Q: What does r2SCAN give for fcc Cu symmetric tilt Σ5 (210)/[001] GB with Al solute (substituting for Cu 1.7 Å from the boundary plane, one solute atom per 0.86 nm²) (remark: this method missed its lab check)?
A: The segregation energy from a substitutional site in bulk Cu (negative if bound) is -0.05 eV.

Task: estimate the r2SCAN-D4//ωB97X-D3(BJ) result for the gas-phase dissociation AlMe(OSiH3) → Al(OSiH3) + CH3 (remark: not checked against measurements).
Answer: bond dissociation energy at 0 K 1.51 eV

Task: estimate the r2SCAN result for an In atom (bonded to 6 O; 3.59 Å from the defect) at an O vacancy (charge +2; the missing O was bonded to 1 In, 1 Ga and 1 Zn; nearest metals Zn at 2.2 Å, Ga at 2.5 Å, In at 2.7 Å, Ga at 3.2 Å and In at 3.4 Å) in melt-quenched amorphous InGaZnO4 (quench rate 3 K/ps) (remark: such values missed their lab check, which had only other elements; a learned potential made the glass).
Answer: quadrupole coupling C_Q of ¹¹⁵In 164 MHz and field-gradient asymmetry η 0.76

Q: What does PBE0-D3(BJ)//ωB97X-D3(BJ) give for the gas-phase ion-pair formation e⁻ + CoCp(C2H4)2 → Co(C2H4)2⁺ + Cp⁻ + e⁻ (remark: not checked against measurements)?
A: The thermochemical threshold energy at 0 K is 6.85 eV.

Q: What does HSE06 ΔSCF on r2SCAN+rVV10 geometries give for a Hf atom (in C10H10ClHf; bonded to Cl and 10 C, and to O of the surface) of the adsorbed product of the step O-H* + HfCp2Cl2 → O-Hf(C5H5)2Cl* + HCl on hydroxylated α-cristobalite SiO2(101) (single silanols, 4.9 OH/nm²) (coverage 0.61 per nm²) (remark: not checked against measurements; the product may have lower forms; less sure for a transition metal in a compound)?
A: The core-level Hf 4f7/2 binding-energy shift (relative to Hf bonded to 2 Cl and 10 C in gaseous HfCp2Cl2) is 0.15 eV.

Task: estimate the r2SCAN-D4//ωB97X-D3(BJ) result for the gas-phase ion-pair formation e⁻ + Ti(SiMe3)Cl3 → TiCl3⁻ + SiMe3⁺ + e⁻ (remark: not checked against measurements).
Answer: thermochemical threshold energy at 0 K 6.34 eV

Q: What does r2SCAN-D4//PBE0-D3(BJ) give for the gas-phase reaction Ru(allyl)2(CO)2 + H2 → Ru(allyl)H(CO)2 + propene (remark: not checked against measurements)?
A: The reaction enthalpy at 298 K is 27.8 kJ/mol.

Task: estimate the r2SCAN result for an O atom (bonded to 3 In; 3.03 Å from the defect) at interstitial H (charge -1; as H on metal; nearest metals In at 1.9 Å, In at 2.0 Å, In at 2.9 Å, In at 3.0 Å and In at 3.2 Å) in In2O3 (amorphous) (remark: such values missed their lab check; a learned potential made the glass; usually not the lowest form at this charge).
Answer: quadrupole coupling C_Q of ¹⁷O 5.92 MHz and field-gradient asymmetry η 0.79

Task: estimate the ωB97X-D3(BJ) result for the transition state for the oxidative addition reaction Ir(CH2CHCH2)(CO)3 + SiH2Cl2 → Ir(CH2CHCH2)(SiH2Cl)Cl(CO)3 in the gas phase (singlet path).
Answer: Si-Cl distance (breaking bond) 2.19 Å, Si-Cl Mayer bond order (breaking bond) 0.89, Ir-Si distance (forming bond) 2.70 Å, Ir-Si Mayer bond order (forming bond) 0.34, Ir-Cl distance (forming bond) 2.50 Å and Ir-Cl Mayer bond order (forming bond) 0.32

Q: What does r2SCAN give for an O atom (bonded to 3 Ga; 3.10 Å from the defect) at an O vacancy holding two H (charge 0; as two H on metals; the missing O was bonded to 3 Ga; nearest metals Ga at 1.6 Å, Ga at 2.0 Å, Ga at 2.1 Å, Ga at 3.5 Å and Ga at 3.5 Å) in Ga-Zn-O in the amorphous phase (Ga:Zn at. ratio 5:1) (remark: such values missed their lab check; a learned potential made the glass)?
A: The quadrupole coupling C_Q of ¹⁷O is 4.21 MHz and the field-gradient asymmetry η is 0.61.

Q: What does HISS give for a Si vacancy with added 2 H near the interface of SiO2 on the polar faces of 4H-SiC (3.2 Å into the 4H-SiC from interface 1, the Si face, (0001), of 4H-SiC against SiO2) (remark: one site in one model; a broken-symmetry spin state; the same calculation in HSE06 missed its lab check)?
A: The transition level above valence band of 4H-SiC (0/-1) is 1.79 eV.

Q: What does r2SCAN give for a self-supporting film (orientation (112), thickness 1.13 nm) of tetragonal AsNb (I41md, No. 109) (10 atomic layers, unlike faces with the top one Nb-terminated) (remark: not checked against measurements; magnetic here, unlike the bulk, perhaps spuriously)?
A: The excess energy over the bulk crystal (0 K) is 0.357 eV/atom and the excess energy per nominal surface area (0 K) is 1.83 J/m².